Calculated properties

Formula  Symmetry  Case  Functional  Remark  Energy measured from that of the P3m1 ordering with an unlike-pair fraction of 25% [meV atom⁻¹]
ordered Al0.5Ga0.5N  No. 156  P3m1 configuration, 38% heteroatomic pairs  r²SCAN+D3(BJ)  doubtful: it includes the strain energy of another functional's geometry  0.219